First-principles data

According to RPBE//rev-vdW-DF2, the reaction AlFI(a) → AlF(a) + I(a) on Al-terminated γ-TiAl(110) has an energy barrier for the surface reaction from the adsorbed initial state of 0.28 eV.

According to RPBE//rev-vdW-DF2, MoH* → Mo* + H* on Si-terminated Mo3Si(110) has an energy barrier for the surface reaction from the adsorbed initial state of 0.46 eV.